- Co2AgCuAl6 (P3m1), under an applied pressure of 6 GPa: SCAN density of states within about 0.2 eV of the Fermi level 0.328 states/eV per atom
- La3Au2Sn4 (C2/m): r2SCAN meta-GGA density of states within about 0.2 eV of the Fermi level 0.467 states/eV per atom, shear modulus (Hill average) 32.62 GPa, Young's modulus (Hill average) 83.99 GPa, Poisson's ratio (Hill average) 0.287, longitudinal speed of sound in a polycrystal 3.606 km/s, transverse speed of sound in a polycrystal 1.969 km/s
- Mg5Ru4In (P4/mmm): r2SCAN meta-GGA density of states within about 0.2 eV of the Fermi level 0.863 states/eV per atom, shear modulus (Hill average) 43.33 GPa, Young's modulus (Hill average) 112.3 GPa, elastic constant C11 124.7 GPa, elastic constant C12 94.56 GPa, elastic constant C13 69.14 GPa
- TiTaAl6 (C2/m): r2SCAN meta-GGA density of states within about 0.2 eV of the Fermi level 0.300 states/eV per atom
- barium digermanide (P6/mmm): r2SCAN meta-GGA density of states within about 0.2 eV of the Fermi level 0.484 states/eV per atom
- Ti2CoNi2Si4 (P-3m1): DFT (PBEsol) density of states within about 0.2 eV of the Fermi level 0.625 states/eV per atom, shear modulus (Hill average) 51.28 GPa, Young's modulus (Hill average) 139.6 GPa, elastic constant C11 261.8 GPa, elastic constant C12 128.4 GPa, elastic constant C13 127.7 GPa
- AuZn5 (P-62m): MS1 density of states within about 0.2 eV of the Fermi level 0.159 states/eV per atom
- La3Mg4Lu (P4/mmm), +1.5% (001) biaxial strain: rev-vdW-DF2 density of states within about 0.2 eV of the Fermi level 1.075 states/eV per atom
- Nb5Pb (Cmmm), +1% biaxial strain in the (010) plane: r2SCAN meta-GGA density of states within about 0.2 eV of the Fermi level 0.796 states/eV per atom, energy relative to the unstrained cell 2.855 meV/atom, mean in-plane stress, positive in tension 2.239 GPa
- SnZrSe4 (C2/m): revTPSS density of states within about 0.2 eV of the Fermi level 0.267 states/eV per atom
- Cu2SnGeS6 (R3): rev-vdW-DF2 density of states within about 0.2 eV of the Fermi level 0.659 states/eV per atom
- V6OsCo (Pm-3): DFT (PBEsol) density of states within about 0.2 eV of the Fermi level 0.862 states/eV per atom
- Y5P (R-3m): r2SCAN meta-GGA density of states within about 0.2 eV of the Fermi level 1.236 states/eV per atom, shear modulus (Hill average) 20.85 GPa, Young's modulus (Hill average) 53.87 GPa, elastic constant C11 81.84 GPa, elastic constant C12 31.97 GPa, elastic constant C13 20.42 GPa
- Pt2IrNiSi4 (Pm): r2SCAN meta-GGA density of states within about 0.2 eV of the Fermi level 0.232 states/eV per atom
- Ga3Al2N4Sb (Cm): r2SCAN meta-GGA density of states within about 0.2 eV of the Fermi level 0.160 states/eV per atom
- SnSi3C2Ge2 (Cm), at 6 GPa: WC density of states within about 0.2 eV of the Fermi level 0.221 states/eV per atom
- FeCoB2 (Pmc2_1): mBEEF density of states within about 0.2 eV of the Fermi level 0.315 states/eV per atom, spin polarisation near the Fermi level -49.85 %, largest spin moment on one atom 1.421 μB
- In2NBi (P4/nmm): DFT (PBEsol) density of states within about 0.2 eV of the Fermi level 0.424 states/eV per atom
- VSb2S6 (R3): SOGGA11 density of states within about 0.2 eV of the Fermi level 0.396 states/eV per atom
- La2MnPd3P4 (P-4m2): HISS (remark: not the ground state) density of states within about 0.2 eV of the Fermi level 0.199 states/eV per atom, spin polarisation near the Fermi level 11.50 %, largest spin moment on one atom 4.394 μB
- Ca6AlSnO2 (Fm-3m): DFT (PBEsol) density of states within about 0.2 eV of the Fermi level 0.625 states/eV per atom
- CeIrSn3 (I4mm), in the CeIrGe3 lattice: MS1 density of states within about 0.2 eV of the Fermi level 0.864 states/eV per atom, spin polarisation near the Fermi level 63.49 %, largest spin moment on one atom 0.816 μB
- CrSbBi (C2/m): HSE06 hybrid DFT density of states within about 0.2 eV of the Fermi level 0.419 states/eV per atom
- WCu8 (I4/mmm), on the lattice of WIr8: r2SCAN meta-GGA density of states within about 0.2 eV of the Fermi level 0.694 states/eV per atom